{"compound": "NbPt4Pd2", "system": "(110)-oriented slab, ~11 Å thick, indexed on the ordered crystal's axes, outermost Pd replaced by Au", "method": "r2SCAN-L", "work function Φ [eV]": 5.1}
{"compound": "Zr3Sn", "space_group": "Cmcm, no. 63", "system": "(001) surface plane, 7.7-Å-thick slab", "method": "DFT (r2SCAN)", "work function Φ [eV]": 4.0}